Calculated properties

ZrHfSSe3 in #156, neutral sulfur vacancy (next to 3 Zr), 48-atom supercell, referenced to the pure elements / HSE06+D3(BJ) (remark: doubtful: it includes the strain energy of another functional's geometry) / defect formation energy: 4.71 eV
Fe5Co2Ni in I4/mmm, neutral Ni-on-Fe antisite (next to 8 Fe), 32-atom cell / GGA-PBEsol / density of states within about 0.4 eV of the Fermi level: 0.966 states/eV per atom / spin polarisation near the Fermi level: -59.40 % / net spin moment of the cell: 67.57 μB / largest spin moment on one atom: 2.712 μB